First-principles data

We ran r2SCAN on Cs3AuSi4 (Pmmn) and found that its G-modulus is 11 GPa and its Young's modulus is 27 GPa.